With r²SCAN, we obtain for TaP in Fm-3m (treated as non-magnetic) a volume per atom of 16.0 Å³/atom.